When a native hafnium interstitial in triclinic ordered Hf₀.₈₇₅Zr₀.₁₂₅O₂ (P1̄, No. 2) is calculated with DD-RSH-CAM (remark: further charges may be stable), the trap level Et − Ev (4+/3+) is 4.00 eV, the trap depth Ec − Et (4+/3+) is 2.70 eV, the trap level Et − Ev (3+/2+) is 4.72 eV, the trap depth Ec − Et (3+/2+) is 1.99 eV, the trap level Et − Ev (2+/+) is 5.02 eV and the trap depth Ec − Et (2+/+) is 1.68 eV.